DFT-r2SCAN predicts that CaLaPt2 (space group Amm2) has an energy of formation of -1.16 eV/atom. DFT-r2SCAN predicts that KYBeF6 (space group P21/m) has a net moment of 0.00 μB/atom. Boltzmann equation in r2SCAN predicts that NaMgSb (space group P4/nmm) has a share of the lattice thermal conductivity that is tunnelling between modes at 300 K by the Boltzmann equation in r2SCAN of 3.78 %, a ratio of the lattice thermal conductivity in r2SCAN with dispersion forces at 300 K in the best direction to that in the worst of 1.7, a lattice thermal conductivity in r2SCAN with dispersion forces at 300 K in the worst direction of 1.66 W/(m K), a mean width of the phonons, as a share of their frequency, in r2SCAN with dispersion forces at 300 K of 3.7 % and a mean lattice thermal conductivity in r2SCAN (with dispersion forces for layers and chains) at 300 K of 2.44 W/(m K). r2SCAN+rVV10 gives Rb2As3 (space group Fmmm) a volume of 34.5 Å³/atom. perturbation theory (r2SCAN) predicts that Zn2Si2SbAs3 (space group C2) has an electronic permittivity, as AMSET was given it of 12.0. r2SCAN+rVV10 predicts that MgCd$_2$Se$_3$ (space group #44) has a lattice thermal conductivity along a at 300 K by the Boltzmann equation in r2SCAN of 5.72 W/(m K), a lattice thermal conductivity along b at 300 K by the Boltzmann equation in r2SCAN of 4.34 W/(m K), a lattice thermal conductivity along c at 300 K by the Boltzmann equation in r2SCAN of 4.88 W/(m K), a free path beyond which half of the heat is carried at 300 K by the Boltzmann equation in r2SCAN of 128.4 nm, a mean lattice thermal conductivity with one isotope of each element at 300 K by the Boltzmann equation in r2SCAN of 5.08 W/(m K) and a share of the heat-carrying phonons' scattering that is by four-phonon collisions at 300 K by the Boltzmann equation in r2SCAN of 21.7 %. Boltzmann equation in r2SCAN gives CoPd$_2$F$_9$ (space group #147) (temperature: 300) (remark: without scattering by spins) a mean lattice thermal conductivity in r2SCAN at 300 K of 8.5 W/(m K), a lattice thermal conductivity in its worst direction at 300 K by the Boltzmann equation in r2SCAN of 7.39 W/(m K) and a ratio of the best direction's lattice thermal conductivity to the worst's at 300 K by the Boltzmann equation in r2SCAN of 1.46. DFT-r2SCAN gives AgZn2InTe4 (space group I-42m) a lattice thermal conductivity in its best direction at 300 K by the Boltzmann equation in r2SCAN of 3.87 W/(m K).